We ran r²SCAN on an O atom (bonded to 1 In, 1 Ga and 1 Zn; 2.39 Å from the defect) at an O vacancy with one H 3.4 Å away (charge -1; as H on metal; the missing O was bonded to 2 Ga and 2 Zn; the metals nearest to the vacant site are Zn at 1.3 Å, Zn at 1.6 Å, Ga at 2.3 Å, In at 2.8 Å and Ga at 3.2 Å) in a-InGaZnO4 (cooling rate 3 K/ps) (remark: not checked against measurements; a learned potential made the glass; it may ionize in a larger cell; metals trap two of the electrons, and in HSE06 such forms are almost never as stable as charge +1; without the cell's charged background, about 0.2 eV higher per unit of positive charge; with the core hole its sign may differ) and found that its initial-state O 1s binding-energy shift (relative to its element's mean in the defect-free film) is 0.29 eV and its initial-state O 1s binding-energy shift (relative to the same atom without the defect) is 0.30 eV.
We ran harmonic transition-state theory on rev-vdW-DF2 on CH2CH* decomposition to CH2* and CH* over the Si-terminated (210) facet of HfSi (lattice parameters ordered b < c < a) (remark: this method missed its lab check on barriers) and found that its log10 of the forward rate constant in s⁻¹ (200 °C) is -3.4, its log10 of the forward rate constant in s⁻¹ (300 °C) is -0.4, its log10 of the forward rate constant in s⁻¹ (400 °C) is 1.6 and its log10 of the backward rate constant in s⁻¹ (300 °C, per site at unit coverages) is -1.3.
When a single Ru adatom on one layer of pseudomorphic Ru on Ta(110) is calculated with transition-state theory on RPBE (remark: not checked against measurements; the adatom is partly embedded, or the surface buckles under it; the clean slab's structure differs between functionals; the added element's arrangement is assumed; the prefactor is assumed, and may be tenfold off), the rate per path of exchange with a surface atom (25 °C) is 200000 s⁻¹, the rate per path of exchange with a surface atom (100 °C) is 8.1e+06 s⁻¹, the rate per path of exchange with a surface atom (250 °C) is 5.9e+08 s⁻¹ and the rate per path of exchange with a surface atom (400 °C) is 6.8e+09 s⁻¹.
We ran HSE06 on r2SCAN geometries on an In atom (bonded to 5 O; to 6 O without the defect; 2.34 Å from the defect) at an O vacancy (charge 0; the missing O was bonded to 2 In and 1 Ga; nearest metals Ga at 1.5 Å, In at 1.8 Å, In at 2.3 Å, Ga at 3.4 Å and Ga at 3.4 Å) in a-InGaO (In:Ga = 1:2) (remark: such values missed their lab check, which had only other elements; a learned potential made the glass) and found that its quadrupole coupling C_Q of ¹¹⁵In is 364 MHz.
We ran LAK on r2SCAN geometries on a Ga atom (with a share of the trapped electrons; neighbours O at 1.86, 1.89 and 1.94 Å; nearest metal Ga at 2.48 Å; 1.39 Å from the defect) at an O vacancy with one H 2.1 Å away (charge -1; as H on metal; the missing O was bonded to 2 Ga and 1 Zn; the metals nearest to the vacant site are Ga at 1.4 Å, Ga at 1.4 Å, Zn at 2.1 Å, In at 3.1 Å and Zn at 3.1 Å) in amorphous In-Ga-Zn oxide (In:Ga:Zn = 1:1:2) (remark: such values missed their lab check; a learned potential made the glass; metals trap two of the electrons, and in HSE06 such forms are almost never as stable as charge +1) and found that its quadrupole coupling C_Q of ⁷¹Ga is -21.5 MHz and its field-gradient asymmetry η is 0.28.
We ran transition-state theory with Eckart tunneling on PW6B95-D3(BJ)//ωB97X-D3(BJ) on the gas-phase insertion WH2Cp2 + GeH2 → WH(GeH3)Cp2 (remark: the same calculation in ωB97M-V missed its lab check on rates; overstated, as the saddle lies below the reactants; may be far slower at low pressure) and found that its log10 of the rate constant in cm³ molecule⁻¹ s⁻¹ (100 °C, high-pressure limit) is -9.6, its log10 of the rate constant in cm³ molecule⁻¹ s⁻¹ (200 °C, high-pressure limit) is -9.8, its log10 of the rate constant in cm³ molecule⁻¹ s⁻¹ (300 °C, high-pressure limit) is -10.4 and its log10 of the rate constant in cm³ molecule⁻¹ s⁻¹ (400 °C, high-pressure limit) is -10.9.
When a C atom (in C6H7N; bonded to H and 2 C; one of 5 alike) of reacted aniline (bonded to the surface, from which H2S came loose) on zb-ZnS(110) with one H2S per outermost Zn, 1/3 dissociated into SH + H (coverage 0.82 per nm²) is calculated with r2SCAN on r2SCAN+rVV10 geometries (remark: the surface is metastable, as it has a lower form; other products may be lower), the Bader charge of C (ground state) is -0.14 e, the Bader charge of C (with the core hole, counting its charge) is -1.26 e, the adsorbate's gain of Bader electrons with the core hole (which overstates the charge transfer) is 0.13 and the range of the initial-state C 1s shifts over the like atoms (highest less lowest) is 0.15 eV.
We ran r²SCAN on an O atom (bonded to 3 In; 3.89 Å from the defect) at an O vacancy with one H 3.1 Å away (charge -1; as H on metal; the missing O was bonded to 1 Ga and 2 Zn; the metals nearest to the vacant site are Zn at 1.6 Å, Ga at 1.6 Å, Zn at 2.2 Å, Zn at 2.6 Å and In at 3.3 Å) in amorphous InGaZnO_x (In/Ga/Zn molar ratio 2/1/1) (remark: such values missed their lab check; a learned potential made the glass; the structure isn't a minimum in HSE06; it may ionize in a larger cell; metals trap two of the electrons, and in HSE06 such forms are almost never as stable as charge +1) and found that its quadrupole coupling C_Q of ¹⁷O is 5.41 MHz and its field-gradient asymmetry η is 0.45.
When a surface Hf atom (bonded to 4 O, and to 2 O of the adsorbate; 0.8 Å below the adsorbate-free surface's top heavy atom) beside reacted H2O2 (split into HO2 (on Hf) and H (on O)) on clean m-HfO2(001) (coverage 0.95 per nm²) is calculated with PBEsol ΔSCF on r2SCAN+rVV10 geometries (remark: its lab check passed, but had no case like this; the surface is metastable, as it has a lower form; other products may be lower; less sure for a transition metal in a compound), the core-level Hf 4f7/2 binding-energy shift (relative to the substrate's own line) is -0.11 eV.
We ran ωB97M-V//ωB97X-D3(BJ) on the gas-phase dissociative ionization e⁻ + NbCl4(NEtMe) → NbCl3(NEtMe) + Cl⁺ + 2 e⁻ (remark: not checked against measurements) and found that its thermochemical threshold energy at 0 K is 15.92 eV.
We ran HISS on P on Si's site with added H near the interface of SiO2 on Si(001) (model 3) (0.3 Å into the Si from interface 1) (remark: one site in one model; the passivant doesn't stay bonded at the defect; not checked against measurements) and found that its binding energy (positive if bound) relative to a free H atom (charge 0 before and after) is 4.09 eV, its binding energy (positive if bound) relative to a free H atom (Fermi level at the VBM of Si) is 2.73 eV, its binding energy (positive if bound) relative to a free H atom (Fermi level at mid-gap of Si) is 3.43 eV and its binding energy (positive if bound) relative to a free H atom (Fermi level at the CBM of Si) is 4.09 eV.
When Ag on Ga's site in β-Ga2O3 in C2/m (charge +1, spin 1/2, on the Ga site with 6 O at a mean 2.00 Å, about C1 symmetry, nucleus: O with 3 Ga at 1.92 to 2.13 Å and 1 Ag at 2.04 Å, 2.7 Å from the atom with the most spin) is calculated with HSE06, the isotropic ¹⁷O hyperfine coupling a is -13.9 MHz, the axial ¹⁷O hyperfine coupling b (A∥ = a + 2b) is -7.33 MHz, the quadrupole coupling eQVzz/h of ¹⁷O is -5.36 MHz, the field-gradient asymmetry η is 0.46, the net spin on the atom (in its Voronoi cell) is 0.039 electrons and the net s spin on the atom (in its PAW sphere) is 0.002 electrons.
We ran RPBE//rev-vdW-DF2 on the reaction Ru(tmm)(CO)3* → Ru(CH2C(CH)CH2)(CO)3* + H* on Ru(10-15) precovered with 8.9 NH per nm² (1.69 nm² cell, tmm: trimethylenemethane) and found that its energy of the transition state relative to the gas-phase reactant is 2.47 eV and its energy of the transition state less that on the clean surface, both relative to the gas is 3.86 eV.
When a surface O atom (bonded to H and Ge, and to In of the adsorbate; 0.1 Å below the adsorbate-free surface's top heavy atom) beside the adsorbed product of the step O-H* + InMe3 → O-InMe2* + CH4 on Ge(100)(2×1) with 0.5 ML OH and 0.5 ML H paired on each dimer, with OH confined to one side of the row (coverage 0.78 per nm²) is calculated with r2SCAN ΔSCF on r2SCAN+rVV10 geometries (remark: its lab check passed, but had no case like this; the product may have lower forms), the core-level O 1s binding energy (from the vacuum level of the adsorbate-free surface, calibrated to one measured line) is 536.83 eV.
We ran HSE06-D3(BJ)//r2SCAN+rVV10 with a ωB97M-V cluster correction on the etch step (*O)SiF3 + HF(g) + H2O(g) → *OH + H2O(g) + SiF4(g) (HF breaking the last Si-O back bond, with H2O as the proton's relay; once the site has reacted with 1 HF) on amorphous SiO2 with 4.1 F per nm² (at the Si that starts bonded to F at 1.56, F at 1.57, F at 1.57 and O at 1.61 Å, whose 1.61 Å bond breaks, 1.45 nm² cell) (remark: not checked against measurements; one patch of a glass that a learned potential made; one site of one small amorphous model; the surface is metastable, as it has a lower form) and found that its co-adsorption energy of both molecules before reaction (negative if bound) is -0.88 eV, its reaction energy (from the separated reactants to the separated products) is -0.20 eV, its reaction energy (from the separated reactants to the adsorbed products, before desorption) is -1.15 eV and its desorption energy of both gaseous products is 0.95 eV.
We ran PBEsol ΔSCF on r2SCAN+rVV10 geometries on a C atom (bonded to 2 H, C and Si) of intact adsorbed (3-aminopropyl)triethoxysilane on pristine copper (111) substrate (coverage 0.67 per nm²) (remark: not checked against measurements) and found that its core-level C 1s binding-energy shift (relative to C bonded to 2 H, C and Si in gaseous APTES, after adding the adsorbate-free surface's work function) is -0.28 eV.